Within G0W0@ωB97X-D3(BJ)//ωB97X-D3(BJ), gaseous GaH2(AsH3) (name: (arsine)dihydridogallium) (remark: not checked against measurements) is found to have an E<sub>B</sub> of occupied level 7 (numbered from the HOMO, degenerate levels grouped) of 14.4 eV, an E<sub>B</sub> of occupied level 8 (numbered from the HOMO, degenerate levels grouped) of 14.9 eV, an E<sub>B</sub> of occupied level 9 (numbered from the HOMO, degenerate levels grouped) of 21.8 eV and an E<sub>B</sub> of occupied level 10 (numbered from the HOMO, degenerate levels grouped) of 25.3 eV.